gaseous Ga(C5Me5)Me (name: methyl(pentamethylcyclopentadienyl)gallium) was studied in binary-encounter-Bethe (BEB) theory on G0W0 levels//ωB97X-D3(BJ) (remark: not checked against measurements), where its total electron-impact ionization cross section at 8 eV equals 0.483 Å², its total electron-impact ionization cross section at 10 eV equals 1.78 Å², its total electron-impact ionization cross section at 12 eV equals 3.21 Å², its total electron-impact ionization cross section at 15 eV equals 6.66 Å², its total electron-impact ionization cross section at 20 eV equals 14.3 Å² and its total electron-impact ionization cross section at 30 eV equals 24.9 Å². Within ωB97M-V//r2SCAN+rVV10, the ligand transfer F* + Ga(CH3)3 → CH3* + GaF(CH3)2, which hands CH3 to a top Ga atom (originally bonded to 5 F) on fivefold site of GaF₃(01-12) (simulation cell with a 2.01 nm² cross-section parallel to the surface) (remark: r2SCAN+rVV10 missed its lab check on barriers; a more strongly bound state lies off this path; no saddle was found) is found to have an overall barrier (largest rise from any state to a later one, desorption included) of 2.22 eV.